fluorinated monoclinic HfO2(-111) surface with 18.3 F atoms per nm², one impact of a neutral 25 eV Kr atom, normal incidence, impact parameter 1.14 Å to F (1.0 Å above the top) and 1.30 Å to Hf (0.5 Å below the top), slab at 0 K; r2SCAN molecular dynamics (remark: not checked against measurements; one trajectory, not a mean); angle of reflection θr of Kr relative to the normal 22 deg; scattering angle of reflected Kr relative to the incident direction 158 deg